Computed values

r2SCAN meta-GGA gives hexagonal Hf2GaP in P63/mmc, No. 194 a lowest optical phonon frequency at Γ (imaginary shown as negative) of 63.26 1/cm.
HSE06 hybrid DFT gives trigonal Zr3TiBi2P2 in P3m1, No. 156 an enthalpy of formation of -1.07 eV atom⁻¹.
r2SCAN+rVV10 predicts that NaIn2I3 in Immm has a calculated minimum direct band gap of 2.038 eV.
r2SCAN meta-GGA gives orthorhombic NbNS in Immm, No. 71 a V/N of 14.5 Å^3/atom.
DFT-LDA gives RuCu2 in Immm an average DOS within approximately ±0.2 eV of the Fermi level of 1.028 states/eV per atom, a mean Fermi speed of 3.661 10⁵ m/s, a free-carrier plasma energy averaged over all directions of 6.346 eV and a direction-averaged resistivity scaling figure of merit (ρ0λ) of 5.805 10⁻¹⁶ Ω m².
HSE06 hybrid DFT gives orthorhombic CdSb2 in Pna21, No. 33 an enthalpy of formation of -0.09 eV atom⁻¹.
r2SCAN meta-GGA gives monoclinic Ta3NbAs4 in C2, No. 5 a V/N of 17.4 Å^3/atom.
DFT (PBEsol) gives monoclinic GaAlP2 in C2/m, No. 12 (remark: doubtful) a static k value of 13.2.
TPSS gives TiZrMoIr in F-43m an enthalpy of formation of -0.54 eV atom⁻¹.
r2SCAN meta-GGA gives MnPd2In in Fm-3m (at 10 GPa) a lowest optical phonon frequency at Γ (imaginary shown as negative) of 137.7 1/cm.
r2SCAN+D4 gives SeO2 in P42/mbc an enthalpy of formation of -0.74 eV atom⁻¹. When SeO2 (P42/mbc) is measured, the formation enthalpy is -225 kJ/mol, or -0.777 eV/atom (298 K).
MS2 gives B3 aluminum arsenide (sheared by +4.5% between the [001] and [110] axes) an elastic strain energy of 8.359 meV per atom and a shear stress of 2.596 GPa.
DFT (PBEsol) gives orthorhombic indium arsenate in Cmmm, No. 65 (remark: doubtful: the gap is so narrow that the bands may be crossed or inverted) a calculated electronic band gap of 0.03 eV.
r2SCAN meta-GGA gives rhombohedral Hf2TiN2 in R3m, No. 160 (cell parameters taken from Hf2ZrN2) an average nearest-neighbor distance of 2.227 Å and a mean Ti-site bond distance (CN = 6) of 2.291 Å.
PBEsol+D3(BJ) predicts that trigonal AlAsSnSe in P3m1, No. 156 (remark: doubtful: it relaxed to a cell whose proportions differ from the given one's by over 8%) has a calculated electronic band gap of 0.00 eV.
r2SCAN meta-GGA predicts that Li5AgIn2Al4Se12 in I-4 has a V/N of 24.5 Å^3/atom.